Formula & Space group & System & Functional & Remark & Result & observed \\
\hline
Li2ZnSnS4 & Pc & - & r2SCAN+rVV10 & - & density 3.21 g/cm³; energy above competing phases -4 meV/atom; cohesive energy 3.62 eV/atom & Li2ZnSnS4 (phase not stated): density 3.173 g/cm³ (calculated from X-ray cell) \\
TlLaHfO4 & P4/nmm, #129 & - & DFT-HSE06 & - & calculated least direct gap 3.03 eV & - \\
Sr14Nb12O42N & P1, #1 & no spin & DFT-r2SCAN & - & energy of formation -3.12 eV/atom & - \\
Rb4OI & Cmcm, #63 & - & r2SCAN+rVV10 & - & net moment 0.00 μB/atom & - \\
Cs3GaSe3 & P21/c, #14 & - & r2SCAN+rVV10 & - & net moment 0.00 μB/atom & - \\
Bi3InTe4 & R-3m, #166 & - & r2SCAN+rVV10 & - & net moment 0.00 μB/atom & - \\
half-Heusler MgAuSn & - & (1 0 0) surface & r2SCAN+rVV10 & - & work function 4.34 eV & - \\
Y8Sc7MoO24 & P-1 & - & r2SCAN0 & - & calculated band gap 4.67 eV & - \\
Ca3Ni4Sn4 & I-43m & - & DFT-r2SCAN & - & largest atomic moment 0.29 μB; magnetisation 0.07 T; size of the spin polarisation at Fermi level 22 %; lead of parallel spins over the best other order 4 meV per magnetic atom & - \\
YIrSn & Pnma, #62 & (2 1 0) surface & the study of adsorption in HSE06 (starting from r2SCAN's structures) & - & adsorption energy of O by HSE06 -1.03 eV; adsorption energy of C by HSE06 3.20 eV; adsorption energy of C less that of O by HSE06 4.235 eV & - \\
Ho5Tl3 & P63/mcm, #193 & (0001) surface & DFT-r2SCAN & - & work function 3.10 eV & - \\
SmNiP & P63/mmc, #194 & - & DFT-r2SCAN & - & volume 17.7 Å³/atom & - \\
Gd3AlO6 & Cmc21 & interstitial He & DFT-r2SCAN & - & binding energy of one added He atom -0.95 eV; volume that one added He atom takes up 3.0 Å³; change of the cell's net moment with one He atom added 0.00 μB & - \\
Ca4Mn2O7 & Cmce & - & DFT-r2SCAN & - & largest atomic moment 2.91 μB; magnetisation 0.00 T; lead of parallel spins over the best other order -110 meV per magnetic atom & - \\
CuNiO2 & C2/m, #12 & - & r2SCAN+U & - & bulk modulus 178 GPa & - \\
Nb5GaSb2 & I4/mcm & - & DFT-r2SCAN & - & density 8.84 g/cm³; energy above competing phases 9 meV/atom; cohesive energy 5.40 eV/atom; states at Fermi level 0.45 per eV per atom & - \\
ZnAlON & P3m1, #156 & - & DFT-r2SCAN & - & net moment 0.00 μB/atom & - \\
monazite-type NdAsO4 & - & (0 1 1) surface & DFT-r2SCAN & 4f levels left out & semilocal electron affinity 2.71 eV; semilocal ionisation energy 7.76 eV & - \\
Sr20LuAu7O32 & I-42m, #121 & - & r2SCANh & - & energy of formation -2.27 eV/atom & - \\
Cu2HgSnTe2Se2 & C2 & (100) surface & r2SCAN+rVV10 & - & ionization energy 4.89 eV & - \\
Hf6N & P-31m, #162 & - & DFT-r2SCAN & - & elongation of the equilibrium shape 1.12; flatness of the equilibrium shape 1; share of the equilibrium shape on its main form of face 29.4 %; mean surface energy of the equilibrium shape 2.08 J/m²; formation energy of a 5 nm particle -0.280 eV per atom; sphericity of the equilibrium shape 0.95 & - \\
Ag8In8Te15Cl & C2, #5 & - & HSEsol & - & calculated band gap 0.00 eV & - \\
Pd5GaP & P4/mmm, #123 & (1 1 1) surface & DFT-r2SCAN & - & surface energy 1.53 J/m2 & - \\
rock-salt ZrN & Fm-3m & - & DFT-PBEsol & - & density 7.41 g/cm³; states at Fermi level 0.33 per eV per atom & density 7.349 g/cm³ (NaCl type, X-ray density) \\